First-principles data

When a single Pt adatom on Cu(110) under 3% of biaxial tension is calculated with RPBE (remark: the same calculation in r2SCAN+rVV10 missed its lab check on metal adatoms; the adatom is metastable, as it's lower once it enters or rearranges the surface), the adsorption energy from the free atom (negative if bound) is -4.756 eV.